Relaxed structures from a DFT study of Co substituting for Ru at the coincidence interface of RuAl(110) with Ti-terminated TiN(111)

They can include metastable forms and reference structures, such as a clean host or a free molecule. Learned potentials proposed many of the starting structures, and made any amorphous part.

A periodic cell (Al78CoN63Ru77Ti84, net moment 0.1 μB), relaxed in r2SCAN with the first 68 atoms held:
303
Lattice="-2.9827 8.4365 0 -17.8964 -4.2182 0 0.049 0.2962 22.4024" pbc="T T T"
N -12.57 -0.913 18.349
N -15.535 -0.338 18.343
N -14.607 4.693 18.337
N -14.542 -3.151 18.364
N -17.485 -2.55 18.403
N -9.612 -1.518 18.416
N -18.515 0.248 18.357
N -7.617 0.705 18.439
N -10.617 1.309 18.4
N -13.598 1.882 18.378
N -16.556 2.457 18.387
N -19.497 3.048 18.406
N -8.658 3.514 18.415
N -11.647 4.104 18.364
N -3.623 5.074 18.389
N -6.622 5.694 18.447
N -4.571 7.875 18.431
N -4.587 0.071 18.464
N -2.596 2.283 18.455
N -5.631 2.909 18.454
N -9.627 6.313 18.472
Ti -12.896 -2.577 19.523
Ti -15.791 -1.997 19.533
Ti -11.995 2.434 19.497
Ti -0.883 2.808 19.515
Ti -14.958 3.036 19.514
Ti -12.997 5.222 19.54
Ti -4.922 6.165 19.546
Ti -7.98 -0.923 19.558
Ti -10.929 -0.317 19.562
Ti -13.887 0.222 19.587
Ti -2.849 0.608 19.623
Ti -16.855 0.752 19.596
Ti -5.904 1.201 19.615
Ti -8.972 1.828 19.593
Ti -3.946 3.429 19.582
Ti -17.883 3.623 19.553
Ti -7.011 4.033 19.61
Ti -10.038 4.619 19.611
Ti -1.94 5.539 19.564
Ti -7.95 6.827 19.589
Ti -2.895 8.449 19.572
Ru -15.34 4.634 21.64
Ru -18.453 4.808 21.649
Ru -12.335 0.42 21.672
Ru -9.36 0.365 21.673
Ru -15.378 0.53 21.69
Ru -18.414 0.641 21.697
Ru -0.652 0.641 21.748
Ru -12.19 4.625 21.726
Ru -3.452 4.836 21.716
Ru -6.486 0.363 21.788
Ru -9.165 4.659 21.817
Ru -6.302 4.822 21.774
Al -10.859 -1.746 21.929
Al -13.932 -1.593 21.899
Al -17.003 -1.483 21.92
Ru -3.638 0.549 21.852
Al -13.752 2.548 21.922
Al -10.732 2.527 21.921
Al -16.845 2.63 21.941
Al -7.798 2.546 21.99
Al -4.996 2.647 22.024
Al -2.088 2.718 21.974
Al -19.919 2.755 21.967
Al -10.791 6.669 22.092
Al -4.99 6.977 22.1
Al -7.888 6.814 22.215
Al -16.954 -3.953 1.534
Ru -15.446 -1.881 1.535
Ru -12.425 -1.936 1.526
Al -16.933 0.245 1.51
Al -13.908 0.186 1.495
Al -10.91 0.155 1.513
Ru -15.398 2.307 1.543
Al -16.916 4.434 1.49
Al -13.89 4.379 1.506
Al -2.031 4.483 1.545
Ru -9.43 -1.964 1.603
Ru -18.443 -1.842 1.588
Al -7.96 0.173 1.605
Al -2.046 0.268 1.625
Ru -12.385 2.27 1.555
Ru -9.416 2.276 1.601
Ru -6.464 2.31 1.647
Ru -18.425 2.36 1.562
Ru -3.511 2.354 1.634
Al -10.887 4.364 1.6
Al -4.968 4.451 1.624
Ru -3.509 6.598 1.64
Al -5.017 0.218 1.679
Al -7.903 4.404 1.664
Ru -9.442 6.492 1.736
Ru -6.461 6.565 1.741
Al -13.921 -1.908 3.647
Ru -18.418 0.221 3.648
Ru -15.419 0.205 3.612
Ru -12.42 0.192 3.624
Ru -18.403 4.435 3.633
Ru -15.413 4.416 3.621
Al -16.918 -1.894 3.682
Al -10.939 -1.918 3.685
Ru -9.449 0.192 3.681
Ru -6.479 0.201 3.749
Ru -0.51 0.228 3.695
Al -19.893 2.333 3.724
Al -16.914 2.319 3.663
Al -13.916 2.304 3.662
Al -10.929 2.303 3.709
Al -2.01 2.328 3.743
Ru -12.431 4.403 3.667
Ru -9.443 4.411 3.734
Ru -3.487 4.443 3.712
Ru -3.495 0.22 3.756
Al -7.957 2.31 3.765
Al -4.981 2.323 3.781
Ru -6.457 4.429 3.754
Al -10.959 6.521 3.782
Al -7.959 6.534 3.839
Al -4.965 6.547 3.812
Al -16.917 0.191 5.709
Al -13.912 0.205 5.695
Al -16.901 4.417 5.733
Al -13.933 4.426 5.75
Ru -18.392 -1.926 5.821
Ru -15.403 -1.915 5.763
Ru -12.425 -1.884 5.78
Ru -9.468 -1.886 5.842
Al -10.953 0.22 5.755
Al -7.972 0.22 5.832
Al -1.984 0.197 5.838
Ru -18.397 2.298 5.805
Ru -15.426 2.306 5.764
Ru -12.447 2.309 5.795
Ru -9.465 2.334 5.848
Al -19.874 4.413 5.773
Al -10.968 4.434 5.805
Al -1.989 4.406 5.796
Al -4.983 0.209 5.872
Ru -6.475 2.324 5.894
Ru -3.483 2.304 5.881
Al -7.974 4.433 5.854
Al -4.97 4.42 5.856
Ru -9.471 6.546 5.9
Ru -6.466 6.533 5.909
Ru -3.466 6.519 5.871
Al -13.871 -1.9 7.832
Ru -15.395 0.176 7.773
Co -12.448 0.251 7.766
Al -13.969 2.326 7.842
Al -16.851 -1.962 7.89
Al -10.964 -1.857 7.904
Ru -18.368 0.142 7.88
Ru -0.457 0.146 7.928
Ru -9.51 0.264 7.904
Al -16.912 2.286 7.891
Al -11.023 2.359 7.904
Ru -18.371 4.386 7.879
Ru -15.42 4.432 7.867
Ru -12.474 4.46 7.912
Ru -6.49 0.24 7.988
Ru -3.459 0.185 7.982
Al -19.851 2.256 7.972
Al -4.973 2.306 8.025
Al -1.948 2.258 7.981
Al -8.008 2.357 8.005
Ru -6.494 4.432 7.972
Ru -3.461 4.38 7.955
Ru -9.509 4.465 7.955
Al -4.953 6.496 8.008
Al -10.985 6.586 8.002
Al -7.983 6.554 8.022
Al -13.908 0.217 9.665
Al -16.83 0.057 9.818
Al -11.084 0.354 9.782
Al -19.743 4.319 9.942
Al -1.916 4.284 9.948
Al -16.836 4.382 9.889
Al -14.034 4.489 9.921
Al -1.851 0.085 9.996
Al -4.928 0.196 10.017
Al -8.011 0.346 9.978
Al -5 4.408 9.973
Al -11.106 4.509 9.992
Al -8.097 4.482 9.993
Ru -15.205 -1.948 10.054
Ru -12.376 -1.764 10.094
Ru -15.517 2.209 10.134
Ru -12.664 2.365 10.08
Ru -18.2 -2.038 10.167
Ru -9.503 -1.762 10.236
Ru -18.377 2.198 10.198
Ru -9.669 2.393 10.177
Ru -3.422 6.395 10.218
Ru -6.464 6.508 10.225
Ru -9.508 6.617 10.243
Ru -3.388 2.234 10.267
Ru -6.51 2.402 10.272
Ti -12.947 -2.584 12.291
Ti -16.004 -1.988 12.285
Ti -10.868 -0.448 12.343
Ti -13.89 0.231 12.309
Ti -11.797 2.44 12.298
Ti -1.043 2.825 12.342
Ti -14.825 3.022 12.302
Ti -17.895 3.629 12.332
Ti -12.864 5.232 12.316
Ti -2 5.736 12.347
Ti -4.983 6.303 12.318
Ti -7.949 6.833 12.328
Ti -7.921 -1.062 12.351
Ti -3.063 0.615 12.381
Ti -16.917 0.893 12.364
Ti -5.954 1.2 12.392
Ti -8.837 1.838 12.367
Ti -3.951 3.433 12.362
Ti -6.878 4.022 12.402
Ti -9.842 4.624 12.415
Ti -3.06 8.466 12.399
N -14.266 -1.449 13.442
N -12.21 0.744 13.432
N -16.259 -3.662 13.458
N -11.236 -2.081 13.465
N -17.265 -0.818 13.481
N -9.24 0.14 13.492
N -1.369 1.17 13.512
N -15.214 1.362 13.463
N -18.214 1.982 13.524
N -10.189 2.954 13.545
N -13.178 3.543 13.492
N -2.338 4.009 13.507
N -16.206 4.148 13.454
N -5.28 4.598 13.527
N -8.238 5.174 13.536
N -11.219 5.748 13.512
N -6.284 -0.467 13.563
N -4.31 1.771 13.551
N -7.228 2.364 13.577
N -3.322 6.808 13.557
N -6.302 7.393 13.572
Ti -14.585 -3.132 14.638
Ti -17.562 -2.52 14.685
Ti -9.575 -1.542 14.696
Ti -12.572 -0.929 14.664
Ti -15.571 -0.321 14.663
Ti -18.567 0.302 14.7
Ti -7.613 0.678 14.741
Ti -10.568 1.277 14.685
Ti -13.54 1.862 14.65
Ti -2.642 2.297 14.721
Ti -16.532 2.493 14.674
Ti -19.524 3.116 14.706
Ti -11.566 4.095 14.722
Ti -14.567 4.702 14.669
Ti -3.639 5.134 14.716
Ti -6.615 5.71 14.726
Ti -9.577 6.298 14.731
Ti -4.632 7.932 14.747
Ti -4.642 0.085 14.77
Ti -5.605 2.894 14.76
Ti -8.572 3.499 14.764
N -12.905 -2.604 15.903
N -15.882 -2.003 15.919
N -10.921 -0.39 15.93
N -13.901 0.207 15.905
N -16.879 0.808 15.925
N -11.912 2.414 15.93
N -14.893 3.015 15.912
N -17.872 3.626 15.929
N -12.909 5.237 15.933
N -7.934 -0.989 15.978
N -2.971 0.624 15.993
N -5.949 1.225 16.007
N -8.929 1.821 15.976
N -0.976 2.823 15.954
N -3.963 3.431 15.983
N -6.943 4.043 15.999
N -9.926 4.642 15.979
N -1.969 5.638 15.957
N -4.957 6.249 15.988
N -7.935 6.849 16.005
N -2.963 8.452 15.959
Ti -14.212 -1.465 17.142
Ti -13.266 3.558 17.147
Ti -11.24 -2.057 17.169
Ti -17.205 -0.875 17.167
Ti -6.282 -0.45 17.24
Ti -9.281 0.164 17.212
Ti -12.26 0.759 17.18
Ti -1.29 1.14 17.228
Ti -15.221 1.345 17.188
Ti -18.197 1.922 17.197
Ti -7.271 2.356 17.24
Ti -10.273 2.962 17.189
Ti -2.312 3.941 17.207
Ti -16.231 4.163 17.154
Ti -5.304 4.565 17.237
Ti -19.193 4.76 17.192
Ti -11.269 5.781 17.222
Ti -3.269 6.755 17.213
Ti -6.265 7.378 17.246
Ti -4.267 1.754 17.271
Ti -8.296 5.193 17.258

A periodic cell (Al78CoN63Ru77Ti84), relaxed in r2SCAN with the first 68 atoms held:
303
Lattice="-2.9827 8.4365 0 -17.8964 -4.2182 0 0.049 0.2962 22.4024" pbc="T T T"
N -12.57 -0.913 18.349
N -15.535 -0.338 18.343
N -14.607 4.693 18.337
N -14.542 -3.151 18.364
N -17.485 -2.55 18.403
N -9.612 -1.518 18.416
N -18.515 0.248 18.357
N -7.617 0.705 18.439
N -10.617 1.309 18.4
N -13.598 1.882 18.378
N -16.556 2.457 18.387
N -19.497 3.048 18.406
N -8.658 3.514 18.415
N -11.647 4.104 18.364
N -3.623 5.074 18.389
N -6.622 5.694 18.447
N -4.571 7.875 18.431
N -4.587 0.071 18.464
N -2.596 2.283 18.455
N -5.631 2.909 18.454
N -9.627 6.313 18.472
Ti -12.896 -2.577 19.523
Ti -15.791 -1.997 19.533
Ti -11.995 2.434 19.497
Ti -0.883 2.808 19.515
Ti -14.958 3.036 19.514
Ti -12.997 5.222 19.54
Ti -4.922 6.165 19.546
Ti -7.98 -0.923 19.558
Ti -10.929 -0.317 19.562
Ti -13.887 0.222 19.587
Ti -2.849 0.608 19.623
Ti -16.855 0.752 19.596
Ti -5.904 1.201 19.615
Ti -8.972 1.828 19.593
Ti -3.946 3.429 19.582
Ti -17.883 3.623 19.553
Ti -7.011 4.033 19.61
Ti -10.038 4.619 19.611
Ti -1.94 5.539 19.564
Ti -7.95 6.827 19.589
Ti -2.895 8.449 19.572
Ru -15.34 4.634 21.64
Ru -18.453 4.808 21.649
Ru -12.335 0.42 21.672
Ru -9.36 0.365 21.673
Ru -15.378 0.53 21.69
Ru -18.414 0.641 21.697
Ru -0.652 0.641 21.748
Ru -12.19 4.625 21.726
Ru -3.452 4.836 21.716
Ru -6.486 0.363 21.788
Ru -9.165 4.659 21.817
Ru -6.302 4.822 21.774
Al -10.859 -1.746 21.929
Al -13.932 -1.593 21.899
Al -17.003 -1.483 21.92
Ru -3.638 0.549 21.852
Al -13.752 2.548 21.922
Al -10.732 2.527 21.921
Al -16.845 2.63 21.941
Al -7.798 2.546 21.99
Al -4.996 2.647 22.024
Al -2.088 2.718 21.974
Al -19.919 2.755 21.967
Al -10.791 6.669 22.092
Al -4.99 6.977 22.1
Al -7.888 6.814 22.215
Al -16.951 -3.949 1.535
Ru -15.446 -1.876 1.534
Ru -12.424 -1.932 1.528
Al -16.933 0.248 1.51
Al -13.91 0.19 1.495
Al -10.909 0.159 1.512
Ru -15.398 2.31 1.541
Al -16.917 4.438 1.49
Al -13.89 4.383 1.506
Al -2.028 4.487 1.547
Ru -9.429 -1.959 1.603
Ru -18.442 -1.838 1.589
Al -7.957 0.177 1.603
Al -2.044 0.272 1.625
Ru -12.385 2.274 1.557
Ru -9.415 2.281 1.601
Ru -6.462 2.315 1.646
Ru -18.424 2.365 1.562
Ru -3.509 2.359 1.634
Al -10.885 4.368 1.6
Al -4.966 4.455 1.624
Ru -3.507 6.603 1.64
Al -5.015 0.222 1.679
Al -7.902 4.408 1.664
Ru -9.44 6.497 1.736
Ru -6.459 6.569 1.741
Al -13.924 -1.9 3.648
Ru -15.422 0.213 3.616
Ru -12.422 0.201 3.62
Ru -18.401 4.443 3.635
Ru -15.413 4.422 3.622
Al -16.915 -1.886 3.682
Al -10.939 -1.909 3.686
Ru -18.413 0.228 3.652
Ru -9.443 0.198 3.677
Ru -6.476 0.209 3.749
Ru -0.507 0.236 3.694
Al -19.888 2.341 3.725
Al -16.913 2.327 3.663
Al -13.92 2.312 3.661
Al -10.926 2.311 3.709
Al -2.005 2.336 3.744
Ru -12.43 4.411 3.665
Ru -9.44 4.418 3.735
Ru -3.483 4.451 3.712
Ru -3.491 0.229 3.755
Al -7.953 2.318 3.763
Al -4.978 2.331 3.781
Ru -6.453 4.438 3.755
Al -10.955 6.529 3.781
Al -7.955 6.543 3.839
Al -4.962 6.556 3.811
Al -16.9 0.202 5.726
Al -13.945 0.215 5.694
Al -10.934 0.23 5.737
Al -16.903 4.429 5.734
Al -13.936 4.438 5.75
Ru -18.384 -1.911 5.822
Ru -15.406 -1.889 5.777
Ru -12.429 -1.884 5.77
Ru -9.461 -1.878 5.839
Al -7.967 0.231 5.833
Al -1.977 0.21 5.835
Ru -18.389 2.306 5.809
Ru -15.43 2.304 5.776
Ru -12.449 2.338 5.78
Ru -9.456 2.349 5.847
Al -19.868 4.425 5.772
Al -10.962 4.446 5.805
Al -1.984 4.418 5.795
Al -4.977 0.222 5.871
Ru -6.47 2.336 5.894
Ru -3.478 2.316 5.882
Al -7.967 4.447 5.856
Al -4.964 4.432 5.856
Ru -6.46 6.547 5.909
Ru -3.461 6.531 5.87
Ru -9.466 6.558 5.9
Al -13.898 -1.89 7.829
Co -15.421 0.184 7.763
Ru -12.474 0.261 7.777
Al -13.996 2.337 7.845
Al -16.836 -1.933 7.883
Al -10.95 -1.854 7.911
Ru -18.338 0.16 7.872
Ru -0.451 0.165 7.926
Ru -9.48 0.281 7.912
Al -16.898 2.289 7.886
Al -11.005 2.387 7.91
Ru -18.369 4.403 7.88
Ru -15.422 4.44 7.868
Ru -12.473 4.476 7.91
Ru -3.449 0.201 7.981
Ru -6.477 0.255 7.988
Al -19.845 2.271 7.969
Al -4.963 2.322 8.024
Al -1.937 2.277 7.979
Al -7.997 2.375 8.007
Ru -6.483 4.448 7.972
Ru -3.448 4.394 7.955
Ru -9.502 4.483 7.956
Al -4.944 6.511 8.007
Al -10.979 6.601 8.004
Al -7.974 6.57 8.021
Al -13.984 0.242 9.663
Al -16.806 0.09 9.781
Al -11.057 0.384 9.818
Al -19.745 4.336 9.941
Al -1.9 4.302 9.943
Al -16.84 4.411 9.889
Al -14.036 4.514 9.923
Ru -15.219 -1.918 10.045
Al -1.84 0.108 9.997
Al -4.916 0.211 10.017
Al -7.994 0.364 9.984
Al -4.987 4.425 9.971
Al -11.108 4.523 9.992
Al -8.085 4.505 9.99
Ru -12.382 -1.742 10.118
Ru -15.521 2.233 10.116
Ru -12.677 2.388 10.086
Ru -18.18 -2.005 10.158
Ru -9.496 -1.745 10.242
Ru -18.371 2.219 10.192
Ru -9.649 2.424 10.185
Ru -3.416 6.413 10.218
Ru -6.454 6.524 10.224
Ru -9.501 6.634 10.242
Ru -3.375 2.25 10.265
Ru -6.493 2.42 10.274
Ti -12.948 -2.582 12.297
Ti -16.007 -1.994 12.29
Ti -7.926 -1.065 12.35
Ti -13.887 0.226 12.307
Ti -11.8 2.435 12.297
Ti -1.049 2.819 12.338
Ti -14.828 3.021 12.299
Ti -17.894 3.623 12.33
Ti -12.864 5.225 12.32
Ti -2.002 5.732 12.348
Ti -4.983 6.302 12.319
Ti -7.951 6.832 12.326
Ti -10.874 -0.459 12.351
Ti -3.065 0.612 12.382
Ti -16.922 0.881 12.355
Ti -5.96 1.194 12.391
Ti -8.84 1.832 12.373
Ti -3.955 3.428 12.361
Ti -6.879 4.018 12.399
Ti -9.843 4.62 12.416
Ti -3.059 8.462 12.4
N -14.268 -1.453 13.444
N -12.213 0.74 13.435
N -11.237 -2.087 13.471
N -17.268 -0.823 13.479
N -9.243 0.135 13.497
N -1.37 1.166 13.511
N -15.217 1.357 13.456
N -4.313 1.767 13.549
N -18.214 1.977 13.52
N -10.191 2.95 13.547
N -13.18 3.539 13.493
N -2.34 4.005 13.506
N -16.207 4.144 13.454
N -5.282 4.596 13.526
N -19.241 4.77 13.458
N -8.239 5.172 13.536
N -11.22 5.745 13.513
N -6.285 -0.471 13.565
N -7.231 2.361 13.576
N -3.322 6.804 13.557
N -6.303 7.391 13.572
Ti -14.586 -3.137 14.639
Ti -13.543 1.86 14.649
Ti -17.563 -2.523 14.684
Ti -9.575 -1.546 14.699
Ti -12.575 -0.932 14.669
Ti -15.572 -0.323 14.661
Ti -18.567 0.297 14.698
Ti -7.615 0.675 14.742
Ti -10.57 1.274 14.688
Ti -2.644 2.295 14.72
Ti -16.534 2.487 14.671
Ti -19.525 3.113 14.705
Ti -11.567 4.091 14.721
Ti -14.568 4.697 14.67
Ti -3.64 5.132 14.716
Ti -6.616 5.709 14.724
Ti -9.578 6.295 14.731
Ti -4.632 7.93 14.747
Ti -4.642 0.083 14.771
Ti -5.607 2.892 14.758
Ti -8.573 3.497 14.764
N -12.906 -2.606 15.904
N -15.883 -2.005 15.919
N -10.922 -0.392 15.932
N -13.903 0.206 15.905
N -16.88 0.805 15.923
N -11.914 2.412 15.931
N -14.895 3.011 15.911
N -17.873 3.624 15.929
N -12.91 5.234 15.934
N -7.934 -0.991 15.979
N -2.971 0.622 15.993
N -5.949 1.224 16.007
N -8.929 1.819 15.977
N -0.976 2.821 15.953
N -3.964 3.429 15.982
N -6.944 4.041 15.999
N -9.927 4.64 15.979
N -1.97 5.635 15.956
N -4.957 6.248 15.987
N -7.936 6.848 16.005
N -2.964 8.45 15.959
Ti -14.213 -1.466 17.143
Ti -13.266 3.556 17.147
Ti -11.241 -2.058 17.17
Ti -17.206 -0.876 17.166
Ti -6.282 -0.45 17.24
Ti -9.282 0.164 17.213
Ti -12.261 0.758 17.181
Ti -1.291 1.14 17.227
Ti -15.222 1.344 17.187
Ti -18.197 1.921 17.197
Ti -7.271 2.355 17.24
Ti -10.273 2.962 17.189
Ti -2.313 3.941 17.207
Ti -16.231 4.162 17.154
Ti -5.304 4.564 17.237
Ti -19.194 4.758 17.192
Ti -11.269 5.78 17.223
Ti -3.269 6.754 17.213
Ti -6.265 7.377 17.246
Ti -4.268 1.754 17.271
Ti -8.296 5.193 17.258

A periodic cell (Al78CoN63Ru77Ti84, net moment 0.3 μB), relaxed in r2SCAN with the first 68 atoms held:
303
Lattice="-2.9827 8.4365 0 -17.8964 -4.2182 0 0.049 0.2962 22.4024" pbc="T T T"
N -12.57 -0.913 18.349
N -15.535 -0.338 18.343
N -14.607 4.693 18.337
N -14.542 -3.151 18.364
N -17.485 -2.55 18.403
N -9.612 -1.518 18.416
N -18.515 0.248 18.357
N -7.617 0.705 18.439
N -10.617 1.309 18.4
N -13.598 1.882 18.378
N -16.556 2.457 18.387
N -19.497 3.048 18.406
N -8.658 3.514 18.415
N -11.647 4.104 18.364
N -3.623 5.074 18.389
N -6.622 5.694 18.447
N -4.571 7.875 18.431
N -4.587 0.071 18.464
N -2.596 2.283 18.455
N -5.631 2.909 18.454
N -9.627 6.313 18.472
Ti -12.896 -2.577 19.523
Ti -15.791 -1.997 19.533
Ti -11.995 2.434 19.497
Ti -0.883 2.808 19.515
Ti -14.958 3.036 19.514
Ti -12.997 5.222 19.54
Ti -4.922 6.165 19.546
Ti -7.98 -0.923 19.558
Ti -10.929 -0.317 19.562
Ti -13.887 0.222 19.587
Ti -2.849 0.608 19.623
Ti -16.855 0.752 19.596
Ti -5.904 1.201 19.615
Ti -8.972 1.828 19.593
Ti -3.946 3.429 19.582
Ti -17.883 3.623 19.553
Ti -7.011 4.033 19.61
Ti -10.038 4.619 19.611
Ti -1.94 5.539 19.564
Ti -7.95 6.827 19.589
Ti -2.895 8.449 19.572
Ru -15.34 4.634 21.64
Ru -18.453 4.808 21.649
Ru -12.335 0.42 21.672
Ru -9.36 0.365 21.673
Ru -15.378 0.53 21.69
Ru -18.414 0.641 21.697
Ru -0.652 0.641 21.748
Ru -12.19 4.625 21.726
Ru -3.452 4.836 21.716
Ru -6.486 0.363 21.788
Ru -9.165 4.659 21.817
Ru -6.302 4.822 21.774
Al -10.859 -1.746 21.929
Al -13.932 -1.593 21.899
Al -17.003 -1.483 21.92
Ru -3.638 0.549 21.852
Al -13.752 2.548 21.922
Al -10.732 2.527 21.921
Al -16.845 2.63 21.941
Al -7.798 2.546 21.99
Al -4.996 2.647 22.024
Al -2.088 2.718 21.974
Al -19.919 2.755 21.967
Al -10.791 6.669 22.092
Al -4.99 6.977 22.1
Al -7.888 6.814 22.215
Al -16.952 -3.952 1.537
Ru -15.447 -1.88 1.533
Ru -12.425 -1.936 1.527
Al -16.936 0.245 1.509
Al -13.911 0.187 1.493
Al -10.909 0.156 1.51
Ru -15.4 2.308 1.543
Al -16.92 4.434 1.492
Al -13.89 4.38 1.506
Al -2.03 4.484 1.545
Ru -9.43 -1.963 1.603
Ru -18.443 -1.841 1.588
Al -7.957 0.174 1.602
Al -2.044 0.269 1.626
Ru -12.386 2.272 1.557
Ru -9.415 2.278 1.6
Ru -6.463 2.311 1.646
Ru -18.426 2.362 1.56
Ru -3.51 2.355 1.635
Al -10.886 4.365 1.6
Al -4.967 4.452 1.623
Ru -3.508 6.6 1.64
Al -5.015 0.218 1.679
Al -7.903 4.405 1.664
Ru -9.441 6.493 1.735
Ru -6.46 6.566 1.741
Al -13.927 -1.906 3.646
Ru -18.418 0.224 3.648
Ru -15.425 0.206 3.608
Ru -12.422 0.194 3.614
Ru -18.405 4.436 3.642
Ru -15.416 4.417 3.622
Al -16.92 -1.892 3.681
Al -10.94 -1.915 3.685
Ru -9.443 0.193 3.674
Ru -6.476 0.203 3.748
Ru -0.508 0.229 3.698
Al -19.891 2.334 3.726
Al -16.919 2.321 3.664
Al -13.921 2.305 3.661
Al -10.927 2.304 3.708
Al -2.005 2.33 3.746
Ru -12.433 4.404 3.668
Ru -9.443 4.412 3.735
Ru -3.485 4.443 3.71
Ru -3.491 0.223 3.757
Al -7.954 2.312 3.763
Al -4.978 2.324 3.782
Ru -6.456 4.431 3.753
Al -10.956 6.522 3.78
Al -7.957 6.537 3.838
Al -4.962 6.549 3.812
Al -16.923 0.197 5.706
Al -13.935 0.207 5.675
Al -10.934 0.22 5.731
Al -16.916 4.42 5.743
Ru -18.384 -1.925 5.828
Ru -15.412 -1.928 5.773
Ru -12.434 -1.898 5.767
Ru -9.464 -1.886 5.837
Al -7.967 0.222 5.83
Al -1.976 0.198 5.84
Ru -18.399 2.318 5.824
Ru -15.437 2.315 5.766
Ru -12.449 2.331 5.78
Ru -9.458 2.339 5.847
Al -19.867 4.412 5.785
Al -13.94 4.431 5.755
Al -10.965 4.439 5.809
Al -1.985 4.41 5.793
Al -4.977 0.213 5.871
Ru -6.472 2.327 5.894
Ru -3.478 2.307 5.883
Al -7.97 4.438 5.856
Al -4.967 4.423 5.853
Ru -6.462 6.537 5.907
Ru -3.46 6.521 5.871
Ru -9.467 6.55 5.898
Al -13.898 -1.917 7.828
Ru -15.43 0.17 7.774
Ru -12.45 0.25 7.774
Al -16.841 -1.982 7.895
Al -10.953 -1.871 7.907
Ru -18.372 0.146 7.881
Ru -0.421 0.147 7.93
Ru -9.477 0.269 7.907
Al -16.931 2.301 7.894
Al -13.994 2.34 7.851
Al -11.006 2.379 7.912
Co -18.367 4.389 7.867
Ru -15.463 4.43 7.869
Ru -12.482 4.464 7.914
Ru -6.478 0.243 7.986
Ru -3.448 0.188 7.982
Al -19.839 2.268 7.966
Al -4.966 2.309 8.024
Al -1.941 2.256 7.982
Al -7.998 2.365 8.007
Ru -6.486 4.437 7.97
Ru -3.456 4.383 7.95
Ru -9.505 4.472 7.958
Al -4.945 6.501 8.004
Al -10.981 6.587 8.001
Al -7.977 6.558 8.02
Al -13.955 0.215 9.697
Al -16.839 0.048 9.823
Al -11.053 0.365 9.816
Al -19.719 4.319 9.908
Al -1.918 4.28 9.949
Al -16.861 4.373 9.873
Al -14.047 4.49 9.918
Ru -15.218 -1.984 10.036
Al -1.845 0.086 9.991
Al -4.922 0.198 10.016
Al -7.998 0.352 9.982
Al -4.988 4.415 9.971
Al -11.11 4.51 9.992
Al -8.087 4.492 9.991
Ru -12.377 -1.767 10.115
Ru -15.54 2.213 10.139
Ru -12.678 2.375 10.096
Ru -18.196 -2.046 10.166
Ru -9.497 -1.76 10.239
Ru -18.385 2.198 10.186
Ru -9.653 2.411 10.185
Ru -3.414 6.403 10.21
Ru -6.458 6.511 10.223
Ru -9.504 6.621 10.242
Ru -3.383 2.233 10.266
Ru -6.498 2.41 10.273
Ti -12.951 -2.582 12.293
Ti -16.007 -1.982 12.286
Ti -13.888 0.234 12.322
Ti -11.799 2.437 12.301
Ti -1.042 2.826 12.344
Ti -14.826 3.023 12.302
Ti -17.892 3.633 12.33
Ti -12.866 5.227 12.316
Ti -1.999 5.735 12.348
Ti -4.98 6.303 12.315
Ti -7.949 6.832 12.326
Ti -7.923 -1.065 12.351
Ti -10.872 -0.455 12.353
Ti -3.06 0.615 12.378
Ti -16.918 0.898 12.366
Ti -5.955 1.196 12.391
Ti -8.838 1.834 12.373
Ti -3.952 3.431 12.361
Ti -6.877 4.019 12.399
Ti -9.842 4.622 12.415
Ti -3.056 8.467 12.389
N -14.268 -1.449 13.443
N -12.21 0.743 13.44
N -16.259 -3.658 13.452
N -11.238 -2.084 13.471
N -17.266 -0.816 13.482
N -9.241 0.137 13.496
N -1.367 1.169 13.509
N -15.216 1.364 13.467
N -4.31 1.769 13.549
N -18.215 1.985 13.522
N -10.189 2.952 13.548
N -13.18 3.541 13.496
N -2.339 4.009 13.507
N -16.208 4.149 13.456
N -5.279 4.598 13.525
N -8.238 5.173 13.535
N -11.22 5.746 13.512
N -6.283 -0.47 13.564
N -7.228 2.362 13.576
N -3.321 6.809 13.553
N -6.301 7.392 13.57
Ti -14.587 -3.131 14.639
Ti -17.562 -2.519 14.683
Ti -9.573 -1.545 14.698
Ti -12.574 -0.93 14.67
Ti -15.573 -0.32 14.666
Ti -18.567 0.303 14.7
Ti -7.613 0.676 14.742
Ti -10.568 1.275 14.689
Ti -13.541 1.864 14.655
Ti -2.642 2.297 14.72
Ti -16.534 2.494 14.676
Ti -19.524 3.118 14.703
Ti -11.565 4.093 14.722
Ti -14.568 4.701 14.67
Ti -3.639 5.134 14.714
Ti -6.614 5.71 14.724
Ti -9.576 6.296 14.731
Ti -4.63 7.931 14.744
Ti -4.64 0.084 14.769
Ti -5.605 2.893 14.758
Ti -8.571 3.499 14.764
N -12.906 -2.605 15.905
N -15.883 -2.003 15.919
N -10.921 -0.391 15.932
N -13.902 0.207 15.908
N -16.88 0.808 15.926
N -11.912 2.414 15.932
N -14.894 3.014 15.914
N -17.874 3.627 15.929
N -12.909 5.235 15.934
N -7.933 -0.99 15.979
N -2.97 0.623 15.991
N -5.948 1.224 16.006
N -8.928 1.82 15.977
N -0.976 2.823 15.953
N -3.962 3.431 15.982
N -6.942 4.042 15.998
N -9.925 4.641 15.979
N -1.97 5.639 15.956
N -4.956 6.25 15.986
N -7.934 6.849 16.004
N -2.964 8.453 15.957
Ti -14.213 -1.465 17.143
Ti -13.266 3.558 17.148
Ti -11.24 -2.057 17.17
Ti -17.206 -0.875 17.167
Ti -6.282 -0.45 17.24
Ti -9.281 0.164 17.213
Ti -12.26 0.759 17.182
Ti -1.29 1.14 17.227
Ti -15.222 1.345 17.189
Ti -18.197 1.922 17.197
Ti -7.27 2.356 17.24
Ti -10.272 2.962 17.189
Ti -2.313 3.941 17.207
Ti -16.231 4.163 17.154
Ti -5.304 4.565 17.237
Ti -19.193 4.759 17.192
Ti -11.268 5.78 17.223
Ti -3.269 6.755 17.212
Ti -6.265 7.378 17.246
Ti -4.267 1.754 17.271
Ti -8.296 5.193 17.258
